First-principles data

Crystal; Symmetry; System; Functional; Remark; Formation energy [eV/atom]; measured
SrTiV2O8; #164; started as P-3; DFT (LDA); doubtful: it includes the strain energy of another functional's geometry; -3.03; -
FeNiP; P-62m; -; WC; -; -0.54; -
HfPtTe4; #10; -; vdW-DF2; -; -0.49; -
Zn3Hg3S4Te2; #156; -; DFT-PBEsol; -; -0.32; -
Ba4MgZn3Ge4; #44; -; SevenNet-0 (machine-learned potential); -; -0.53; -
LaZrP2; #166; -; DFT (r2SCAN); -; -1.66; -
6R-TaS2; -; -; SevenNet-l3i5 (machine-learned potential); doubtful: it includes the strain energy of another functional's geometry; -1.04; TaS2 (phase not stated): formation enthalpy -354 kJ/mol, or -1.223 eV/atom (298.15 K)
La3Ni2Sn7; #65; -; DFT-PBEsol; -; -0.71; -
MgMnTeO6; #149; -; DFT-PBEsol; not the ground state; -1.76; -
HgSiCl6; #148; -; DFT (r2SCAN); -; -0.92; -
CeCuCd; #189; -; MACE-MPA-0 (machine-learned potential); doubtful: it relaxed to a cell whose proportions differ from the given one's by over 8%; -0.17; -
MgHg2Zn3Se6; #25; -; PET-MAD-S 1.6 (machine-learned potential); -; -0.75; -
MnCo2PdNi4; #47; -; DFT-PBEsol; -; 0.03; -
NbW2S5Se; #156; -; rev-vdW-DF2; -; -0.77; -
BaCF; #12; -; hybrid DFT (HSE06); doubtful: it includes the strain energy of another functional's geometry; -2.04; -
LuSc2ZnN; #123; -; DFT (r2SCAN); -; -1.06; -